## (0001) CdBa$_2$B$_6$O$_{12}$ surface (space group R$\bar{3}$, no. 148), terminated by Ba over 3 O, from the bulk band edges
HSE06 results
conduction band minimum below the vacuum level: 0.1 eV

## GaSc$_3$O$_6$ (space group R$\bar{3}$, no. 148), Sc-site Ni
r2SCAN with HSE06 band edges results
(3+/2+) charge transition level above the VBM: 0.13 eV
(3+/2+) charge transition level below the CBM: 6.13 eV
(2+/+) charge transition level above the VBM: 0.41 eV
(2+/+) charge transition level below the CBM: 5.85 eV
(+/0) charge transition level above the VBM: 1.50 eV
(+/0) charge transition level below the CBM: 4.76 eV

## Mg$_2$TeSe (space group P3m1, no. 156), interstitial H atom
HSE06 results
(+/-) charge transition level above the VBM: 1.43 eV
(+/-) charge transition level below the CBM: 1.23 eV

## TaInSr$_2$O$_6$ (space group C2/m, no. 12), O-site N, site 8j at 0.04 0.26 0.3
DD-RSH-CAM results
remark: further charges may be stable
(3+/2+) charge transition level above the VBM: 1.93 eV
(3+/2+) charge transition level below the CBM: 5.18 eV
(2+/0) charge transition level above the VBM: 2.68 eV
(2+/0) charge transition level below the CBM: 4.43 eV
(0/-) charge transition level above the VBM: 2.97 eV
(0/-) charge transition level below the CBM: 4.14 eV

## Ag$_3$SbSe$_4$ (space group Pmn2$_1$, no. 31), hole trapped by its own lattice distortion
r2SCAN+rVV10 results
remark: no self-trapped carrier was found
polaron binding energy: 0.00 eV

## Sc$_{0.5}$Zr$_{0.5}$N (space group Fm$\bar{3}$m, no. 225), randomly substituted solid solution
r2SCAN results
remark: Its Zr was calculated without spin, though such an ion may have a moment. In our three tests the state with spin was the lower, so these values may be a wrong state's
E$_{form}$: -2.1 eV/atom

## baddeleyite (ZrO$_2$), defect pair of Zr-site Al and an interstitial F atom
HSE06 results
remark: Al_Zr–F_i(0) can rearrange into a lower defect; Al_Zr–F_i can rearrange into a lower defect
(0/2-) charge transition level above the VBM: 2.05 eV
(0/2-) charge transition level below the CBM: 3.16 eV

## AgIn2AsTe2 (space group I-4m2, No. 119), (100) face, top layer AgIn2AsTe2, then AgIn2AsTe2
r2SCAN+rVV10 results
E$_{vac}$ − E$_F$: 4.4 eV

## P-phase MoCu$_2$S$_4$, interstitial H atom, in the growth that favours it most
r2SCAN+rVV10 with HSE06 band edges results
ΔH$_f$ (E$_F$ = E$_{VBM}$ + E$_g$/2): 1.42 eV

## CsNO2 (space group P3121), Cs vacancy
HSE06 results
remark: further charges may be stable
(0/-) charge transition level above the VBM: 0.62 eV
(0/-) charge transition level below the CBM: 3.68 eV

## (100) TiS$_3$ surface (space group P2$_1$/m, no. 11), terminated by S over S and Ti
r2SCAN+rVV10 results
out-of-plane displacement of outer sulfur atoms (positive away from the slab centre): 0.13 Å

## stannite HgCu$_2$SiTe$_4$ (space group I$\bar{4}$2m, no. 121), Te-site F, in the growth that favours it most
r2SCAN+rVV10 with HSE06 band edges results
ΔH$_f$ (E$_F$ = E$_{VBM}$ + E$_g$/2): 1.77 eV

## (101) PtB surface (space group I4/mmm, no. 139), terminated by Pt over B
r2SCAN results
directionally averaged tensile surface stress: -1.1 N/m

## PdCuSbS$_3$ (space group P2$_1$2$_1$2$_1$, no. 19), interstitial H atom
r2SCAN with HSE06 band edges results
(+/-) charge transition level above the VBM: 1.00 eV
(+/-) charge transition level below the CBM: 0.35 eV

## AlPt$_2$ (space group Pnma, no. 62), Al–Pt antisite pair, charge: 0
r2SCAN results
swap energy ΔE$_{swap}$ for two nearby atoms: 1.70 eV

## wurtzite-stannite ZnCu$_2$SiSe$_4$, Zn on the Cu site, in the growth that favours it most
r2SCAN with HSE06 band edges results
formation energy at the VBM for charge state +1: -0.03 eV
formation energy at the VBM for charge state 0: 1.63 eV
formation energy at the VBM for charge state -1: 3.65 eV